{"compound": "C6H10Cl4N4Pt", "space_group": "#2", "method": "MS0", "electron effective mass m* [mₑ]": 2.56}
{"compound": "Sc3Al2Ga2N7", "space_group": "R3m", "method": "DFT (r2SCAN)", "electron effective mass m* [mₑ]": 0.50}
{"compound": "C18H12N4", "space_group": "#2", "system": "+1.5% equibiaxial strain in (001)", "method": "HSE06+D3", "electron effective mass m* [mₑ]": 1.70}
{"compound": "γ-nitrogen", "method": "r2SCAN+D3(BJ)", "electron effective mass m* [mₑ]": 1.35}
{"compound": "Sr5Se4Te", "space_group": "I4/m", "method": "DFT-PBEsol", "remark": "doubtful", "electron effective mass m* [mₑ]": 0.38}
{"compound": "BaO6PbTe", "space_group": "#149", "method": "DFT (r2SCAN)", "electron effective mass m* [mₑ]": 0.48}
{"compound": "C6H4Br2O2S", "space_group": "#7", "system": "+1% equibiaxial strain in (001)", "method": "r2SCAN+D3(BJ)", "electron effective mass m* [mₑ]": 0.99}
{"compound": "GeHf3N8Si2", "space_group": "#8", "system": "under 10 GPa", "method": "SCAN+rVV10", "electron effective mass m* [mₑ]": 0.26}